stack of MoS2, WS2 and WS2 (bottom to top) in AbA BcB AbA stacking, stacking sequence read from the bottom up, capital letters denote anions, lattice-matched by strain by optB86b-vdW (remark: not checked against measurements) -> van der Waals gap between the facing atomic planes of layers 1 and 2 from the bottom 3.056 Å, van der Waals gap between the facing atomic planes of layers 2 and 3 from the bottom 3.069 Å
Ge(110) with adsorbed H covering the rest of the surface, band of the scissor of SiH2 bonded to C and Ge (one mode per cell) at the reacting site after the step SiH3CH3(g) → SiH2CH3* + H* (at two bonded surface atoms (bare Ge and bare Ge)), cell area 1.4 nm² by rev-vdW-DF2 (remark: the product may have lower forms) -> harm. freq. 900 cm⁻¹